{"formula": "TiPtAl2", "sg": "P4/mmm", "case": "on the lattice of TiCuAl2", "xc": "rSCAN", "DOS within ~0.2 eV of EF [states/eV per atom]": 0.460, "Fermi velocity averaged over the Fermi surface [10⁵ m/s]": 5.150}
{"formula": "Ti2Bi", "sg": "I4/mmm", "case": "+1% biaxial strain in the (100) plane", "xc": "AM05", "DOS within ~0.2 eV of EF [states/eV per atom]": 1.261}
{"formula": "NiAgCu3", "sg": "Imm2", "case": "-3% biaxial strain in the (001) plane", "xc": "HSE06", "DOS within ~0.2 eV of EF [states/eV per atom]": 0.287, "E(ε) − E(0) [meV/atom]": 8.941, "average in-plane normal stress (+ tensile, − compressive) [GPa]": -3.057}
{"formula": "trigonal Ga4N3Sb", "sg": "P3m1", "xc": "HSE06", "DOS within ~0.2 eV of EF [states/eV per atom]": 0.109}
{"formula": "tetragonal AlW2Mo3", "sg": "P4/mmm", "xc": "BEEF-vdW", "DOS within ~0.2 eV of EF [states/eV per atom]": 1.018}
{"formula": "orthorhombic SnNi2Sc2", "sg": "Immm", "xc": "r²SCAN", "DOS within ~0.2 eV of EF [states/eV per atom]": 0.612}
{"formula": "In5Sn", "sg": "Cmmm", "xc": "WC", "remark": "doubtful", "DOS within ~0.2 eV of EF [states/eV per atom]": 0.430}
{"formula": "orthorhombic Zr2HfSc", "sg": "Cmmm", "xc": "HSE12s", "DOS within ~0.2 eV of EF [states/eV per atom]": 1.158, "Fermi velocity averaged over the Fermi surface [10⁵ m/s]": 3.420}
{"formula": "cubic Ir3Mo", "sg": "Pm-3m", "xc": "BLYP", "DOS within ~0.2 eV of EF [states/eV per atom]": 0.909, "Fermi velocity averaged over the Fermi surface [10⁵ m/s]": 4.291}
{"formula": "rhombohedral AgPdSrMg", "sg": "R3m", "xc": "r²SCAN", "DOS within ~0.2 eV of EF [states/eV per atom]": 0.357, "Fermi velocity averaged over the Fermi surface [10⁵ m/s]": 7.933, "free-carrier plasma energy averaged over all directions [eV]": 5.130, "in-plane Drude plasma frequency [eV]": 5.588, "intraband plasma energy for polarisation parallel to the c axis [eV]": 4.063, "(ρλ)_avg over directions [10⁻¹⁶ Ω m²]": 16.20}
{"formula": "tetragonal Ta2VB2", "sg": "P4/mbm", "case": "on the lattice of VMo2B2", "xc": "PBEsol", "DOS within ~0.2 eV of EF [states/eV per atom]": 0.299}
{"formula": "monoclinic PtGeSTe", "sg": "C2/m", "xc": "BLYP", "DOS within ~0.2 eV of EF [states/eV per atom]": 0.506}
{"formula": "hexagonal Ta3CN2", "sg": "P-62m", "xc": "HISS", "DOS within ~0.2 eV of EF [states/eV per atom]": 0.418}
{"formula": "trigonal BiRhLaO6", "sg": "P312", "xc": "r²SCAN", "DOS within ~0.2 eV of EF [states/eV per atom]": 0.384, "spin polarisation near the Fermi level [%]": -97.53, "largest single-site spin moment (m_max) [Bohr magnetons]": 0.567}
{"formula": "tetragonal SbSO", "sg": "I4/mmm", "xc": "LDA", "DOS within ~0.2 eV of EF [states/eV per atom]": 0.111}
{"formula": "orthorhombic titanium nickelide (TiNi)", "sg": "Pnma", "xc": "r²SCAN", "remark": "doubtful: the average over energy may be far from the value at the Fermi level itself, and can even change the other way", "DOS within ~0.2 eV of EF [states/eV per atom]": 0.767}